Ge dangling bond back-bonded to three Ge atoms near the HfO2/Ge(001) interface, 0.7 Å into the Ge from interface 2, the lower (001) face of Ge against HfO2, total charge 0, reaction: Ge• + HF → Ge-F + H; r2SCAN+rVV10 (remark: one path at one site in one model; not checked against measurements); energy of the separated products relative to the separated reactants 0.88 eV
the aqueous cleavage of the Hf-O bond of Hf(OH)3-OZr(OH)3 (a cluster model of doped or mixed HfO2) by HF with H3O⁺, 3 further explicit waters, etchant at 1 mol/L, its parts already together, a path on which the metal first binds the new group; ωB97M-V/C-PCM//B3LYP-D4 (remark: this method missed its lab check; includes the metal's uptake of water; the metal may hold too few waters; forms with a further bridge, which can be much lower, were left out); reactant-complex free energy at 25 °C, referenced to the free reactants -197.1 kJ/mol; TS2 free energy vs. free reactants (2 H transfers, 25 °C) -194.3 kJ/mol; free energy at 25 °C of the third activated complex (cleavage of the Hf-O bond) with the separated reactants taken as zero -189.1 kJ/mol
reaction of W(OH)2Br3 with H2O to form W(OH)3Br2 and HBr in the gas phase; CCSD(T)//ωB97X-D3(BJ) (remark: the same calculation in ωB97M-V missed its lab check on transition metals' reaction enthalpies; strong spin-orbit coupling is left out); Δ_rH(298 K) 13.0 kJ/mol
zinc-blende gallium phosphide in F-43m, N_P-O_P complex, charge -1; DFT-r2SCAN; q_Bader(Ga) for one atom 1.2 Å from the defect center 0.67 e; q_Bader(Ga) for one atom 2.0 Å from the defect center 0.85 e; q_Bader(Ga) for one atom 2.8 Å from the defect center 1.02 e; q_Bader(Ga) for one atom 2.9 Å from the defect center 0.98 e; q_Bader(Ga) for one atom 3.1 Å from the defect center 0.96 e; q_Bader(P) for one atom 3.1 Å from the defect center -0.80 e
step HCOOH* + Cl* → HCOO* + HCl* on Mo(321) with a preadsorbed Cl coverage of 7.2 nm⁻², 1.11 nm² cell; optB88-vdW//rev-vdW-DF2 (remark: the same calculation in rev-vdW-DF2 missed its lab check on clean surfaces' barriers; the barrier may be too high, as the path starts above the reactants' lowest state; the layer rearranges into a higher form than its reference, and a lower one may exist); reverse barrier height, E_b,rev, from products at infinite separation on the surface 0.62 eV
monoclinic ZrO2 in P21/c, Cd on Zr's site, charge -1, spin 1/2, about C1 symmetry, nucleus: Zr with 7 O at 2.06 to 2.29 Å, 2.15 Å from the atom with the most spin; PBEsol on HSE06 geometries (remark: this charge is never the stable one); C_Q(⁹¹Zr) 24.1 MHz; site spin magnetisation (Voronoi-cell integration) -0.007 electrons
InGaZnO4 in non-crystalline form, reaction Zn-O + H2S → Zn-SH + H-O of one molecule with one Zn-O bond, at one 2.01 Å bond picked as typical, with the attacked Zn bonded to 4 O, and the leaving O to 2 Zn and 2 In at angles of 107°, 118° and 127° to the bond, in the product; r2SCAN+rVV10 (remark: a learned potential made the glass; other bonds change too; the molecule falls apart with no barrier); Zn–O distance (attacked atom to leaving atom) 4.11 Å; Zn···S separation of the attacked centre and the guest molecule's S 2.29 Å; distance of the transferred hydrogen atom from the molecule's sulfur atom 2.30 Å; internuclear distance r from the migrating H to the leaving-group O 0.97 Å
clean a-Al2O3 slab, Zn atom (in C2H5Zn; bonded to C, and to 2 O of the surface) of reacted ZnEt2 (split into C2H5Zn (on O) and C2H5 (on Al)), coverage 0.90 per nm²; r2SCAN ΔSCF on r2SCAN+rVV10 geometries (remark: not checked against measurements; one small patch, and a learned potential made the glass; other products may be lower); core-level shift ΔE_B of Zn 2p3/2 referenced to Zn bonded to 2 C in isolated DEZ molecules -0.60 eV; initial-state part of the Zn 2p3/2 shift (relative to Zn bonded to 2 C in gaseous ZnEt2) 0.05 eV; final-state (screening) part of the Zn 2p3/2 shift (relative to Zn bonded to 2 C in gaseous ZnEt2) -0.65 eV
zinc-blende AlAs in F-43m, Zn migration by the interstitial mechanism, path: the lowest for long-range travel, charge +2; DFT-r2SCAN (remark: not checked against measurements); barrier height for migration 0.59 eV; activation volume for migration (positive when the barrier increases with pressure) -0.1 Å³; biaxial strain sensitivity of the activation energy for migration, (001) plane, tension positive 0 meV/%; minimum strain derivative of the migration barrier over orientations, uniaxial stress along [110] (tensile strain positive) -4 meV/%; highest change in migration barrier per unit tensile strain over all orientations, uniaxial stress along [110] 5 meV/%
gallium zinc oxide (amorphous, 2 Ga per 1 Zn), O atom (of a hydroxyl; neighbours Ga at 1.88 Å (which has 4 O), Ga at 1.89 Å (4 O); H at 0.998 Å; 1.0 Å from the defect) at an O vacancy holding two H (charge +2; as one H on metal and a hydroxyl; the missing O was bonded to 2 Ga and 2 Zn; nearest metals Ga at 1.9 Å, Zn at 1.9 Å, Ga at 2.4 Å, Zn at 2.5 Å and Zn at 3.3 Å); HSE06 ΔSCF on r2SCAN geometries (remark: a learned potential made the glass; without the cell's charged background, about 0.2 eV higher per unit of positive charge); oxygen 1s core-level binding energy minus its mean value in the film without defects 1.84 eV
anatase-phase TiO2/HfO2 superlattice with (100) interfaces, 2 and 2 cation planes in turn, stress-free, space group P2/c, the ideal anatase cell's axes; DFT-PBEsol (remark: the same calculation in PBEsol on the r2SCAN+rVV10 structure missed its lab check; functionals give different space groups); high-frequency dielectric constant along a 5.39; optical dielectric constant along the b axis 5.15; ε^∞_cc 5.05
HfZrO4 in P-1, interstitial Ar, an ordered alloy; G0W0 from r2SCAN + r2SCAN relaxation energies (remark: the carriers may be the host's own; a lower state may be missing; the host's gap may be too narrow; the carriers probably lie mostly on the host's atoms; not converged with the cell's size; not checked against measurements); (2+/0) thermodynamic transition level above the valence band edge 1.68 eV